Relaxed structures from a DFT study of the Ga vacancy at the Ga core of the 90° Shockley partial in GaSb (F-43m)

They can include metastable forms and reference structures, such as a clean host or a free molecule. Learned potentials proposed many of the starting structures, and made any amorphous part.

The defect in the dipole's cell (Ga287Sb288, charge +3), relaxed in r2SCAN:
575
Lattice="21.2393 -21.3152 0.0118 23.7565 21.3152 -0.032 0 0 17.3492" pbc="T T T"
Sb 16.98 -14.639 0.01
Ga 19.489 -13.749 0.011
Sb 11.881 -11.111 0.022
Sb 19.443 -11.085 0.008
Ga 21.952 -10.204 0.005
Sb 21.977 -7.541 0.005
Sb 29.426 -7.545 -0.001
Ga 24.484 -6.652 0.001
Ga 31.919 -6.684 0.02
Ga 9.37 -6.57 0.017
Sb 24.594 -3.989 -0.001
Sb 31.966 -4.035 0.017
Sb 9.362 -3.876 0.02
Ga 4.208 -3.096 0.014
Ga 27.105 -3.089 -0.007
Sb 3.97 -0.424 0.011
Ga 8.933 0.594 0.035
Ga 14.763 0.565 0.002
Sb 22.812 3.104 -0.01
Sb 38.363 3.061 0.003
Sb 8.338 3.195 0.003
Ga 17.868 3.988 -0.002
Ga 25.348 4.017 -0.009
Ga 40.863 4.016 -0.013
Sb 18.014 6.644 0.009
Sb 33.092 6.597 0.022
Sb 25.488 6.676 -0.004
Ga 20.51 7.54 -0.002
Ga 35.626 7.51 -0.006
Ga 13.139 7.609 -0.001
Ga 28.017 7.559 0
Sb 13.134 10.227 0.005
Sb 20.566 10.198 0.004
Sb 28.078 10.228 -0.002
Ga 15.622 11.071 0.034
Ga 23.059 11.105 -0.006
Ga 30.601 11.12 0.012
Sb 23.043 13.769 -0.01
Sb 30.611 13.803 -0.003
Ga 18.071 14.586 -0.013
Ga 25.542 14.664 -0.013
Sb 25.457 17.328 -0.022
Ga 20.425 18.187 -0.019
Ga 33.066 3.905 0.068
Sb 15.596 13.705 0.072
Ga 34.471 -3.249 0.189
Sb 34.993 -0.671 0.698
Sb 37.64 -0.652 1.913
Ga 13.177 -6.618 2.136
Sb 13.255 -3.942 2.09
Sb 31.084 -0.49 2.118
Sb 16.125 -0.419 2.122
Sb 23.667 -0.44 2.135
Ga 18.693 0.452 2.133
Ga 26.231 0.465 2.084
Ga 42.576 0.475 2.111
Ga 11.94 0.689 2.088
Sb 26.605 3.109 2.146
Ga 7.058 4.091 2.143
Ga 9.419 7.632 2.127
Sb 21.682 17.298 2.144
Ga 24.158 18.2 2.136
Sb 23.861 20.866 2.103
Sb 18.419 -18.191 2.168
Ga 20.913 -17.293 2.167
Sb 20.767 -14.639 2.171
Sb 28.2 -14.594 2.162
Ga 15.659 -13.8 2.178
Ga 23.261 -13.754 2.166
Sb 15.649 -11.109 2.172
Sb 23.204 -11.096 2.168
Sb 30.628 -11.062 2.16
Ga 33.128 -10.253 2.176
Ga 10.62 -10.188 2.193
Ga 18.17 -10.208 2.178
Ga 25.696 -10.204 2.165
Sb 33.117 -7.633 2.173
Sb 10.638 -7.491 2.186
Sb 18.2 -7.53 2.179
Sb 25.712 -7.548 2.167
Ga 20.727 -6.655 2.172
Ga 28.202 -6.658 2.164
Sb 5.517 -3.95 2.19
Sb 20.836 -3.987 2.172
Sb 28.29 -4.003 2.163
Ga 38.014 -3.266 2.167
Ga 15.822 -3.08 2.153
Ga 23.365 -3.094 2.161
Ga 30.788 -3.147 2.188
Ga 8.039 -3.013 2.199
Ga 5.222 0.478 2.194
Sb 4.638 3.105 2.165
Sb 19.078 3.094 2.161
Sb 11.757 3.305 2.154
Ga 36.941 3.853 2.166
Ga 21.594 3.996 2.154
Ga 29.185 3.967 2.155
Ga 14.26 4.094 2.174
Sb 29.282 6.64 2.159
Sb 36.887 6.561 2.155
Sb 14.329 6.727 2.18
Sb 21.74 6.654 2.166
Ga 31.831 7.494 2.203
Ga 16.824 7.55 2.179
Ga 24.246 7.564 2.162
Sb 16.852 10.19 2.194
Sb 24.307 10.226 2.164
Sb 31.865 10.189 2.177
Ga 19.332 11.086 2.171
Ga 26.817 11.122 2.162
Sb 19.305 13.737 2.168
Sb 26.815 13.79 2.157
Ga 21.783 14.641 2.157
Ga 29.329 14.693 2.162
Ga 35.596 -6.798 2.28
Sb 7.88 -0.326 2.33
Sb 34.285 3.009 2.29
Sb 35.565 -4.169 2.379
Ga 33.537 0.447 2.609
Sb 41.277 -0.456 4.223
Ga 29.838 0.451 4.236
Ga 38.689 0.456 4.189
Sb 22.153 -18.203 4.34
Ga 24.627 -17.3 4.344
Sb 24.49 -14.651 4.342
Sb 16.98 -14.649 4.342
Ga 19.491 -13.759 4.34
Ga 26.961 -13.748 4.345
Sb 19.446 -11.093 4.341
Sb 26.906 -11.105 4.341
Ga 14.396 -10.192 4.344
Ga 21.955 -10.211 4.338
Ga 29.383 -10.225 4.332
Sb 29.377 -7.597 4.335
Sb 14.418 -7.503 4.336
Sb 21.978 -7.547 4.337
Ga 31.879 -6.83 4.339
Ga 24.483 -6.656 4.335
Sb 31.877 -4.217 4.333
Sb 24.586 -3.995 4.329
Ga 4.153 -3.114 4.336
Ga 12.043 -3.103 4.292
Ga 19.597 -3.089 4.344
Ga 27.092 -3.1 4.327
Sb 12.669 -0.488 4.27
Sb 3.834 -0.448 4.284
Sb 27.338 -0.445 4.299
Ga 1.309 0.463 4.29
Ga 22.434 0.454 4.32
Sb 15.419 3.123 4.327
Sb 22.819 3.101 4.322
Sb 38.339 3.096 4.315
Ga 17.911 3.997 4.341
Ga 25.356 4.004 4.314
Ga 40.867 4.005 4.301
Sb 18.025 6.649 4.349
Sb 25.494 6.668 4.324
Sb 10.633 6.828 4.312
Ga 20.517 7.538 4.335
Ga 35.626 7.49 4.335
Ga 13.13 7.617 4.346
Ga 28.023 7.555 4.323
Sb 13.126 10.24 4.347
Sb 20.565 10.192 4.335
Sb 28.082 10.227 4.325
Ga 23.053 11.098 4.332
Ga 30.607 11.124 4.336
Sb 23.029 13.757 4.326
Sb 30.62 13.812 4.328
Ga 18.07 14.604 4.345
Ga 25.523 14.646 4.32
Sb 25.418 17.306 4.309
Ga 20.434 18.204 4.306
Sb 11.882 -11.126 4.355
Ga 16.95 -6.617 4.35
Ga 9.387 -6.545 4.362
Sb 39.236 -4.062 4.357
Sb 17.037 -3.937 4.366
Sb 9.396 -3.837 4.364
Sb 19.854 -0.431 4.361
Ga 15.155 0.469 4.404
Sb 30.413 3.063 4.353
Sb 8.186 3.254 4.358
Ga 10.608 4.228 4.353
Sb 33.084 6.585 4.404
Ga 15.627 11.047 4.37
Sb 15.615 13.673 4.408
Ga 34.289 -3.275 4.544
Ga 33.047 3.892 4.464
Ga 8.833 0.702 4.676
Sb 33.789 -0.684 5.07
Ga 11.015 0.694 5.871
Sb 31.129 -0.66 6.255
Sb 37.692 -0.498 6.423
Ga 42.533 0.459 6.403
Sb 11.805 3.183 6.427
Sb 23.849 20.873 6.433
Sb 18.385 -18.204 6.51
Ga 20.885 -17.307 6.514
Sb 20.75 -14.65 6.515
Sb 28.181 -14.596 6.535
Ga 15.71 -13.754 6.517
Ga 23.245 -13.765 6.517
Sb 15.676 -11.081 6.513
Sb 23.192 -11.107 6.513
Sb 30.621 -11.054 6.511
Ga 10.62 -10.201 6.524
Ga 18.192 -10.195 6.511
Ga 25.681 -10.216 6.514
Ga 33.12 -10.232 6.526
Sb 25.693 -7.564 6.509
Sb 33.115 -7.607 6.531
Sb 10.633 -7.508 6.525
Sb 18.218 -7.525 6.511
Ga 20.74 -6.65 6.506
Ga 28.184 -6.697 6.509
Ga 13.166 -6.602 6.524
Sb 28.241 -4.054 6.503
Sb 5.432 -4.021 6.504
Sb 20.851 -3.986 6.506
Sb 13.214 -3.915 6.538
Ga 30.734 -3.26 6.481
Ga 37.979 -3.163 6.506
Ga 7.922 -3.077 6.503
Ga 23.376 -3.094 6.5
Sb 7.329 -0.456 6.519
Sb 23.65 -0.439 6.501
Ga 4.862 0.453 6.526
Ga 26.183 0.48 6.483
Sb 4.588 3.113 6.516
Sb 19.1 3.091 6.513
Sb 26.576 3.119 6.498
Ga 14.284 4.042 6.502
Ga 21.611 3.989 6.496
Ga 29.139 3.999 6.491
Ga 37.052 3.981 6.524
Ga 7.02 4.087 6.544
Sb 36.955 6.647 6.501
Sb 14.324 6.684 6.5
Sb 21.744 6.65 6.504
Sb 29.262 6.661 6.502
Ga 16.814 7.541 6.519
Ga 24.249 7.546 6.495
Ga 31.805 7.528 6.54
Ga 9.404 7.638 6.493
Sb 16.847 10.182 6.538
Sb 24.298 10.207 6.498
Sb 31.853 10.207 6.514
Ga 19.333 11.067 6.504
Ga 26.806 11.089 6.495
Sb 19.312 13.714 6.499
Sb 26.779 13.752 6.489
Ga 21.78 14.647 6.492
Ga 29.285 14.633 6.489
Sb 21.677 17.308 6.482
Ga 24.153 18.206 6.476
Ga 35.605 -6.787 6.58
Sb 35.578 -4.158 6.646
Ga 15.792 -3.024 6.557
Ga 18.636 0.45 6.578
Sb 34.523 3.061 6.632
Sb 16.045 -0.358 6.743
Ga 35.255 0.493 6.937
Sb 10.969 -0.447 8.26
Ga 38.935 0.433 8.548
Ga 30.104 0.456 8.536
Ga 11.703 -3.029 8.585
Sb 41.432 -0.459 8.621
Sb 27.506 -0.445 8.581
Sb 8.266 3.093 8.649
Sb 30.452 3.094 8.632
Ga 10.666 4.124 8.595
Sb 10.634 6.743 8.638
Sb 22.139 -18.207 8.693
Ga 24.616 -17.304 8.701
Sb 16.982 -14.646 8.69
Sb 24.495 -14.647 8.692
Ga 19.491 -13.756 8.689
Ga 26.965 -13.721 8.704
Sb 11.881 -11.118 8.696
Sb 19.446 -11.091 8.683
Sb 26.924 -11.075 8.69
Ga 14.399 -10.203 8.687
Ga 21.953 -10.207 8.682
Ga 29.409 -10.184 8.686
Sb 14.433 -7.518 8.681
Sb 21.98 -7.542 8.678
Sb 29.425 -7.542 8.682
Ga 9.301 -6.661 8.687
Ga 31.92 -6.683 8.692
Ga 16.965 -6.64 8.685
Ga 24.485 -6.65 8.677
Sb 39.227 -4.09 8.654
Sb 9.213 -3.997 8.677
Sb 17.066 -3.97 8.695
Sb 24.595 -3.986 8.671
Sb 31.968 -4.034 8.689
Ga 4.154 -3.122 8.684
Ga 19.616 -3.104 8.682
Ga 27.105 -3.087 8.668
Sb 3.789 -0.461 8.743
Sb 19.904 -0.449 8.716
Ga 1.253 0.449 8.694
Ga 8.511 0.41 8.689
Ga 22.439 0.456 8.675
Sb 22.813 3.101 8.678
Sb 38.365 3.057 8.679
Sb 15.49 3.229 8.69
Ga 33.065 3.903 8.74
Ga 25.345 4.007 8.67
Ga 40.865 4.01 8.666
Ga 17.966 4.056 8.677
Sb 33.09 6.594 8.695
Sb 18.054 6.692 8.686
Sb 25.481 6.664 8.673
Ga 28.007 7.538 8.675
Ga 35.627 7.504 8.667
Ga 13.121 7.587 8.658
Ga 20.54 7.566 8.672
Sb 13.124 10.209 8.665
Sb 20.575 10.215 8.679
Sb 28.056 10.201 8.672
Ga 15.614 11.065 8.703
Ga 23.063 11.108 8.667
Ga 30.576 11.075 8.685
Sb 15.594 13.701 8.743
Sb 30.553 13.743 8.666
Sb 23.03 13.766 8.664
Ga 18.07 14.584 8.66
Ga 25.524 14.648 8.66
Sb 25.415 17.309 8.65
Ga 20.429 18.188 8.657
Ga 34.474 -3.248 8.862
Ga 14.822 0.679 8.973
Sb 35.002 -0.67 9.37
Ga 12.534 0.677 10.011
Sb 37.649 -0.654 10.589
Sb 11.872 3.199 10.722
Sb 28.212 -14.648 10.849
Sb 30.632 -11.095 10.842
Ga 33.125 -10.261 10.84
Sb 33.116 -7.639 10.842
Sb 10.635 -7.496 10.848
Sb 25.712 -7.542 10.847
Ga 20.733 -6.663 10.849
Ga 28.203 -6.654 10.845
Ga 13.152 -6.526 10.804
Sb 28.292 -4 10.838
Sb 13.172 -3.815 10.753
Ga 38.016 -3.27 10.843
Ga 23.375 -3.095 10.839
Ga 15.79 -3.025 10.835
Sb 31.086 -0.49 10.788
Sb 23.695 -0.443 10.816
Ga 26.248 0.466 10.761
Ga 42.563 0.47 10.822
Sb 26.607 3.11 10.827
Ga 36.94 3.851 10.841
Ga 7.1 4.018 10.819
Ga 21.598 3.995 10.848
Ga 29.186 3.967 10.833
Ga 14.28 4.188 10.806
Sb 29.281 6.639 10.837
Sb 36.885 6.559 10.832
Sb 21.741 6.653 10.845
Sb 14.346 6.792 10.848
Ga 9.433 7.589 10.822
Ga 16.843 7.584 10.85
Ga 24.243 7.556 10.841
Sb 24.297 10.217 10.841
Ga 19.341 11.1 10.847
Ga 26.804 11.101 10.838
Sb 19.307 13.748 10.846
Sb 26.785 13.765 10.833
Ga 21.786 14.645 10.837
Ga 29.294 14.649 10.837
Sb 21.68 17.3 10.827
Ga 24.156 18.197 10.828
Sb 23.843 20.862 10.848
Sb 18.409 -18.196 10.859
Ga 20.901 -17.296 10.865
Sb 20.761 -14.641 10.857
Ga 15.658 -13.807 10.858
Ga 23.253 -13.755 10.858
Sb 15.651 -11.118 10.856
Sb 23.203 -11.096 10.85
Ga 10.622 -10.19 10.864
Ga 18.173 -10.219 10.853
Ga 25.691 -10.197 10.855
Sb 18.21 -7.545 10.855
Sb 5.446 -4.003 10.858
Sb 20.851 -3.997 10.851
Ga 7.951 -3.096 10.873
Ga 30.791 -3.147 10.861
Ga 5.061 0.456 10.907
Ga 18.719 0.454 10.91
Sb 4.639 3.101 10.85
Sb 19.089 3.101 10.86
Ga 31.832 7.492 10.878
Sb 16.861 10.214 10.867
Sb 31.863 10.185 10.852
Ga 35.595 -6.802 10.953
Sb 7.631 -0.437 10.989
Sb 16.167 -0.384 10.977
Sb 34.284 3.01 10.964
Sb 35.566 -4.172 11.052
Ga 33.539 0.447 11.278
Sb 12.008 -0.209 12.536
Ga 11.918 -2.893 12.932
Sb 41.26 -0.46 12.921
Ga 29.85 0.452 12.911
Ga 38.678 0.454 12.873
Sb 22.169 -18.204 13.03
Ga 24.65 -17.308 13.029
Sb 16.976 -14.654 13.021
Sb 24.502 -14.656 13.025
Ga 19.486 -13.761 13.021
Ga 26.981 -13.768 13.018
Sb 11.879 -11.12 13.03
Sb 19.446 -11.098 13.019
Sb 26.916 -11.119 13.015
Ga 14.386 -10.169 13.008
Ga 21.953 -10.213 13.017
Ga 29.393 -10.235 13.007
Sb 21.983 -7.552 13.015
Sb 29.38 -7.605 13.009
Sb 14.405 -7.471 12.986
Ga 31.882 -6.835 13.012
Ga 24.484 -6.653 13.012
Ga 9.375 -6.576 13.02
Ga 16.951 -6.627 13.015
Sb 31.878 -4.221 13.006
Sb 39.235 -4.061 13.037
Sb 17.034 -3.957 13.009
Sb 24.594 -3.994 13.006
Sb 9.369 -3.885 13.008
Ga 4.169 -3.123 13.035
Ga 19.598 -3.1 13.012
Ga 27.099 -3.096 13.003
Sb 27.354 -0.442 12.975
Ga 1.335 0.462 13.032
Ga 22.493 0.455 13.014
Ga 9.178 0.573 12.973
Ga 14.708 0.559 13.043
Sb 8.373 3.145 12.969
Sb 22.824 3.105 13.011
Sb 30.418 3.065 13.03
Sb 38.332 3.095 12.995
Sb 15.336 3.176 13.002
Ga 17.857 3.993 13.008
Ga 25.359 4.006 12.998
Ga 40.858 4.002 12.985
Ga 10.812 4.092 13.013
Sb 18.012 6.65 13.022
Sb 10.686 6.724 12.972
Sb 25.494 6.669 13.004
Ga 20.508 7.537 13.008
Ga 35.625 7.495 13.011
Ga 13.132 7.644 13.015
Ga 28.022 7.553 13.001
Sb 20.563 10.193 13.012
Sb 28.078 10.223 13.003
Sb 13.125 10.259 13.02
Ga 15.63 11.052 13.046
Ga 23.053 11.098 13.01
Ga 30.602 11.116 13.012
Sb 23.032 13.758 13.007
Sb 30.61 13.799 12.999
Ga 18.07 14.606 13.024
Ga 25.527 14.646 13.004
Sb 25.427 17.306 12.997
Ga 20.433 18.203 12.991
Sb 3.874 -0.456 13.071
Sb 19.938 -0.448 13.058
Ga 33.048 3.894 13.14
Sb 33.084 6.589 13.081
Sb 15.615 13.678 13.085
Ga 34.29 -3.277 13.218
Sb 33.789 -0.686 13.741
Sb 31.132 -0.663 14.932
Sb 13.171 -3.84 15.142
Sb 37.676 -0.501 15.101
Sb 7.862 -0.382 15.15
Ga 42.531 0.462 15.094
Sb 11.815 2.907 15.134
Ga 7.139 4.02 15.146
Ga 14.121 4.102 15.147
Ga 9.456 7.599 15.138
Sb 23.85 20.871 15.139
Sb 18.389 -18.201 15.188
Ga 20.891 -17.305 15.19
Sb 20.752 -14.648 15.192
Sb 28.237 -14.643 15.176
Ga 23.248 -13.766 15.19
Ga 15.704 -13.747 15.187
Sb 15.67 -11.075 15.173
Sb 23.194 -11.107 15.188
Sb 30.639 -11.083 15.173
Ga 10.623 -10.185 15.201
Ga 18.189 -10.197 15.184
Ga 25.684 -10.217 15.178
Ga 33.125 -10.232 15.206
Sb 25.695 -7.565 15.181
Sb 33.114 -7.607 15.21
Sb 10.639 -7.488 15.194
Sb 18.218 -7.532 15.177
Ga 20.74 -6.657 15.179
Ga 28.186 -6.697 15.179
Ga 13.155 -6.541 15.157
Sb 28.243 -4.055 15.178
Sb 5.507 -3.972 15.193
Sb 20.855 -3.997 15.174
Ga 30.736 -3.263 15.155
Ga 37.974 -3.165 15.184
Ga 8.033 -3.064 15.186
Ga 15.76 -3.058 15.174
Ga 23.381 -3.098 15.175
Sb 15.985 -0.39 15.191
Sb 23.693 -0.446 15.184
Ga 5.213 0.469 15.178
Ga 18.612 0.456 15.182
Ga 26.214 0.483 15.165
Sb 4.682 3.102 15.169
Sb 19.056 3.093 15.177
Sb 26.588 3.124 15.176
Ga 21.583 3.991 15.172
Ga 29.147 4.005 15.169
Ga 37.046 3.984 15.201
Sb 14.319 6.725 15.179
Sb 21.735 6.652 15.178
Sb 29.268 6.668 15.179
Sb 36.951 6.65 15.177
Ga 16.811 7.548 15.191
Ga 31.809 7.537 15.218
Ga 24.246 7.554 15.172
Sb 16.85 10.189 15.215
Sb 24.307 10.218 15.176
Sb 31.858 10.218 15.19
Ga 19.334 11.07 15.181
Ga 26.818 11.109 15.174
Sb 19.316 13.717 15.178
Sb 26.811 13.778 15.169
Ga 21.784 14.649 15.172
Ga 29.326 14.672 15.171
Sb 21.685 17.31 15.163
Ga 24.164 18.207 15.163
Ga 35.604 -6.789 15.258
Sb 35.573 -4.159 15.323
Sb 34.519 3.062 15.308
Ga 35.244 0.492 15.614
Sb 11.891 -0.219 17.022
Ga 38.92 0.436 17.22
Ga 30.111 0.455 17.215
Ga 10.772 4.157 17.184
Sb 22.178 -18.203 17.347
Ga 24.66 -17.31 17.344
Sb 24.515 -14.652 17.35
Ga 26.986 -13.733 17.33
Sb 26.934 -11.084 17.343
Ga 14.399 -10.194 17.343
Ga 29.416 -10.187 17.337
Sb 14.427 -7.51 17.313
Ga 16.962 -6.641 17.344
Sb 39.224 -4.09 17.329
Sb 17.059 -3.971 17.326
Ga 19.61 -3.108 17.337
Ga 11.91 -2.913 17.343
Sb 19.897 -0.452 17.321
Sb 41.41 -0.463 17.291
Sb 27.516 -0.448 17.265
Ga 1.368 0.462 17.332
Ga 22.438 0.458 17.322
Sb 30.456 3.094 17.308
Sb 15.336 3.18 17.316
Sb 10.664 6.768 17.323
